Formula; System; Functional; Remark; Adsorption-induced deformation energy of the surface [eV]; Distortion energy of the adsorbate, E_dist,ads [eV]; Adsorbate-slab interaction energy, excluding deformation energies [eV]; Nonlocal dispersion contribution to the adsorption energy [eV]
CoCp(CO)2 adsorbed on dried amorphous SiO2, with strained, exposed Si and 1.4 free OH per nm²; 0.69 intact molecules per nm²; r²SCAN+rVV10; "one small patch, and a learned potential made the glass; the surface is metastable, as it has a lower form; at best metastable, as a reacted form is lower in r2SCAN+rVV10"; 0.89; 0.14; -1.88; -0.47